Calculated properties

| Compound | Symmetry | observed | Functional | Result |
|---|---|---|---|---|
| 8H-SiC | P63mc | SiC (phase not stated): thermal conductivity 4.9 W/(cm K) (substrate) | Boltzmann equation in the hybrid HSE06 | HSE06 BTE fraction of phonon thermal conductivity arising from intermode tunneling at 300 K 0.26 %; anisotropy factor κ_lat(max)/κ_lat(min) at T = 300 K from the BTE with the HSE06 hybrid functional 1.51; κL along the lowest-κ direction at 300 K (HSE06, BTE) 286.96 W/m-K; avg. phonon linewidth/frequency (300 K, BTE, HSE06) 0.12 %; Tr(κph)/3 at 300 K at the HSE06 level 384.3 W/m-K |
| zinc-blende GaP | F-43m | thermal conductivity 0.77 W/(cm K) (300 K, n-type) | Boltzmann equation in the hybrid HSE06 | HSE06 BTE fraction of phonon thermal conductivity arising from intermode tunneling at 300 K 0.38 %; anisotropy factor κ_lat(max)/κ_lat(min) at T = 300 K from the BTE with the HSE06 hybrid functional 1.00; κL along the lowest-κ direction at 300 K (HSE06, BTE) 106.38 W/m-K; avg. phonon linewidth/frequency (300 K, BTE, HSE06) 0.56 %; Tr(κph)/3 at 300 K at the HSE06 level 106.38 W/m-K |
| walstromite (BaCa2Si3O9) | - | - | Boltzmann equation in the hybrid HSE06 | HSE06 BTE fraction of phonon thermal conductivity arising from intermode tunneling at 300 K 19.76 %; anisotropy factor κ_lat(max)/κ_lat(min) at T = 300 K from the BTE with the HSE06 hybrid functional 1.24; κL along the lowest-κ direction at 300 K (HSE06, BTE) 1.83 W/m-K; mean relative phonon linewidth at 300 K (HSE06) 2.3 %; direction-averaged lattice thermal conductivity κ_lat at 300 K from the HSE06 phonon BTE 2.03 W/m-K |
| NiSeO4 | Cmcm | - | Boltzmann equation in the hybrid HSE06 | HSE06 BTE fraction of phonon thermal conductivity arising from intermode tunneling at 300 K 3.00 %; avg. phonon linewidth/frequency (300 K, BTE, HSE06) 1.90 % |
| Cd2Ge2AsP3 | C2 | - | Boltzmann equation in the hybrid HSE06 | HSE06 BTE fraction of phonon thermal conductivity arising from intermode tunneling at 300 K 0.44 %; anisotropy factor κ_lat(max)/κ_lat(min) at T = 300 K from the BTE with the HSE06 hybrid functional 1.11; κL along the lowest-κ direction at 300 K (HSE06, BTE) 11.03 W/m-K; avg. phonon linewidth/frequency (300 K, BTE, HSE06) 0.78 %; Tr(κph)/3 at 300 K at the HSE06 level 11.52 W/m-K |
| YZnAsO | P4/nmm | - | Boltzmann equation in the hybrid HSE06 | HSE06 BTE fraction of phonon thermal conductivity arising from intermode tunneling at 300 K 3.04 %; anisotropy factor κ_lat(max)/κ_lat(min) at T = 300 K from the BTE with the HSE06 hybrid functional 2.26; κL along the lowest-κ direction at 300 K (HSE06, BTE) 2.89 W/m-K; avg. phonon linewidth/frequency (300 K, BTE, HSE06) 2.33 %; Tr(κph)/3 at 300 K at the HSE06 level 5.32 W/m-K |
| scheelite-type CaMoO4 | I41/a | thermal conductivity 0.04 W/(cm K) (scheelite, single crystal) | Boltzmann equation in the hybrid HSE06 | HSE06 BTE fraction of phonon thermal conductivity arising from intermode tunneling at 300 K 12.94 %; anisotropy factor κ_lat(max)/κ_lat(min) at T = 300 K from the BTE with the HSE06 hybrid functional 1.12; κL along the lowest-κ direction at 300 K (HSE06, BTE) 2.67 W/m-K; avg. phonon linewidth/frequency (300 K, BTE, HSE06) 2.78 %; Tr(κph)/3 at 300 K at the HSE06 level 2.89 W/m-K |
| Y4In2O | P21/m | - | Boltzmann equation in the hybrid HSE06 | HSE06 BTE fraction of phonon thermal conductivity arising from intermode tunneling at 300 K 5.73 %; avg. phonon linewidth/frequency (300 K, BTE, HSE06) 1.63 % |
| orthorhombic CrVO4 | - | - | Boltzmann equation in the hybrid HSE06 | HSE06 BTE fraction of phonon thermal conductivity arising from intermode tunneling at 300 K 0.85 %; mean relative phonon linewidth at 300 K (HSE06) 0.7 % |
| Sc7In3N2 | Cmmm | - | Boltzmann equation in the hybrid HSE06 | HSE06 BTE fraction of phonon thermal conductivity arising from intermode tunneling at 300 K 2.19 %; mean relative phonon linewidth at 300 K (HSE06) 0.7 % |
| TlCuZrS3 | Cmcm | - | Boltzmann equation in the hybrid HSE06 | HSE06 BTE fraction of phonon thermal conductivity arising from intermode tunneling at 300 K 16.16 %; anisotropy factor κ_lat(max)/κ_lat(min) at T = 300 K from the BTE with the HSE06 hybrid functional 7.85; κL along the lowest-κ direction at 300 K (HSE06, BTE) 0.26 W/m-K; avg. phonon linewidth/frequency (300 K, BTE, HSE06) 7.93 %; Tr(κph)/3 at 300 K at the HSE06 level 1.28 W/m-K |
| Sc2GeSe | R-3m | - | Boltzmann equation in the hybrid HSE06 | HSE06 BTE fraction of phonon thermal conductivity arising from intermode tunneling at 300 K 1.06 %; avg. phonon linewidth/frequency (300 K, BTE, HSE06) 0.72 % |
| InV3O8 | P1 | - | Boltzmann equation in the hybrid HSE06 | HSE06 BTE fraction of phonon thermal conductivity arising from intermode tunneling at 300 K 12.08 %; mean relative phonon linewidth at 300 K (HSE06) 2.8 % |
| NiO | Fm-3m | - | Boltzmann equation in the hybrid HSE06 | HSE06 BTE fraction of phonon thermal conductivity arising from intermode tunneling at 300 K 0.38 %; avg. phonon linewidth/frequency (300 K, BTE, HSE06) 1.52 % |
| BaTe2O6 | Cmcm | - | Boltzmann equation in the hybrid HSE06 | HSE06 BTE fraction of phonon thermal conductivity arising from intermode tunneling at 300 K 25.53 %; anisotropy factor κ_lat(max)/κ_lat(min) at T = 300 K from the BTE with the HSE06 hybrid functional 5.29; κL along the lowest-κ direction at 300 K (HSE06, BTE) 0.41 W/m-K; mean relative phonon linewidth at 300 K (HSE06) 4.8 %; Tr(κph)/3 at 300 K at the HSE06 level 1.48 W/m-K |
| Lu2TiO5 | Ama2 | - | Boltzmann equation in the hybrid HSE06 | HSE06 BTE fraction of phonon thermal conductivity arising from intermode tunneling at 300 K 7.56 %; HSE06 anisotropy ratio (max/min) of the lattice thermal conductivity at 300 K 1.7; HSE06 lattice thermal conductivity along the least conductive direction at 300 K 4.26 W/m-K; mean relative phonon linewidth at 300 K (HSE06) 3.4 %; direction-averaged lattice thermal conductivity κ_lat at 300 K from the HSE06 phonon BTE 5.30 W/m-K |
| Y2Te3 | Fddd | - | Boltzmann equation in the hybrid HSE06 | HSE06 BTE fraction of phonon thermal conductivity arising from intermode tunneling at 300 K 6.82 %; anisotropy factor κ_lat(max)/κ_lat(min) at T = 300 K from the BTE with the HSE06 hybrid functional 1.09; κL along the lowest-κ direction at 300 K (HSE06, BTE) 2.43 W/m-K; avg. phonon linewidth/frequency (300 K, BTE, HSE06) 1.15 %; Tr(κph)/3 at 300 K at the HSE06 level 2.5 W/m-K |
| YMoB4 | Pbam | - | Boltzmann equation in the hybrid HSE06 | HSE06 BTE fraction of phonon thermal conductivity arising from intermode tunneling at 300 K 0.57 %; HSE06 anisotropy ratio (max/min) of the lattice thermal conductivity at 300 K 1.22; HSE06 lattice thermal conductivity along the least conductive direction at 300 K 44.71 W/m-K; mean relative phonon linewidth at 300 K (HSE06) 0.4 %; direction-averaged lattice thermal conductivity κ_lat at 300 K from the HSE06 phonon BTE 49.35 W/m-K |
| Na2WO4 | Fd-3m | - | Boltzmann equation in the hybrid HSE06 | HSE06 BTE fraction of phonon thermal conductivity arising from intermode tunneling at 300 K 16.43 %; anisotropy factor κ_lat(max)/κ_lat(min) at T = 300 K from the BTE with the HSE06 hybrid functional 1.00; HSE06 lattice thermal conductivity along the least conductive direction at 300 K 1.74 W/m-K; avg. phonon linewidth/frequency (300 K, BTE, HSE06) 4.09 %; direction-averaged lattice thermal conductivity κ_lat at 300 K from the HSE06 phonon BTE 1.74 W/m-K |
| SrCrF4 | I4/mcm | - | Boltzmann equation in the hybrid HSE06 | HSE06 BTE fraction of phonon thermal conductivity arising from intermode tunneling at 300 K 9.29 %; avg. phonon linewidth/frequency (300 K, BTE, HSE06) 3.41 % |
| CaCu2O2 | Pnma | - | Boltzmann equation in the hybrid HSE06 | HSE06 BTE fraction of phonon thermal conductivity arising from intermode tunneling at 300 K 10.20 %; anisotropy factor κ_lat(max)/κ_lat(min) at T = 300 K from the BTE with the HSE06 hybrid functional 1.05; HSE06 lattice thermal conductivity along the least conductive direction at 300 K 3.53 W/m-K; avg. phonon linewidth/frequency (300 K, BTE, HSE06) 4.29 %; direction-averaged lattice thermal conductivity κ_lat at 300 K from the HSE06 phonon BTE 3.65 W/m-K |
| Ti2SnO6 | P-31m | - | Boltzmann equation in the hybrid HSE06 | HSE06 BTE fraction of phonon thermal conductivity arising from intermode tunneling at 300 K 8.41 %; anisotropy factor κ_lat(max)/κ_lat(min) at T = 300 K from the BTE with the HSE06 hybrid functional 1.04; κL along the lowest-κ direction at 300 K (HSE06, BTE) 7.56 W/m-K; avg. phonon linewidth/frequency (300 K, BTE, HSE06) 6.18 %; direction-averaged lattice thermal conductivity κ_lat at 300 K from the HSE06 phonon BTE 7.78 W/m-K; average lattice thermal conductivity at 300 K for a grain size of 20 nm (HSE06) 3.18 W/m-K |
| Ba2Zr7O16 | R-3 | - | Boltzmann equation in the hybrid HSE06 | HSE06 BTE fraction of phonon thermal conductivity arising from intermode tunneling at 300 K 14.72 %; anisotropy factor κ_lat(max)/κ_lat(min) at T = 300 K from the BTE with the HSE06 hybrid functional 1.31; κL along the lowest-κ direction at 300 K (HSE06, BTE) 4.32 W/m-K; avg. phonon linewidth/frequency (300 K, BTE, HSE06) 2.69 %; direction-averaged lattice thermal conductivity κ_lat at 300 K from the HSE06 phonon BTE 4.77 W/m-K; average lattice thermal conductivity at 300 K for a grain size of 20 nm (HSE06) 2.25 W/m-K |
| RbAgHfTe3 | P21/m | - | Boltzmann equation in the hybrid HSE06 | HSE06 BTE fraction of phonon thermal conductivity arising from intermode tunneling at 300 K 11.71 %; anisotropy factor κ_lat(max)/κ_lat(min) at T = 300 K from the BTE with the HSE06 hybrid functional 4.09; κL along the lowest-κ direction at 300 K (HSE06, BTE) 0.32 W/m-K; mean relative phonon linewidth at 300 K (HSE06) 4.2 %; Tr(κph)/3 at 300 K at the HSE06 level 0.875 W/m-K |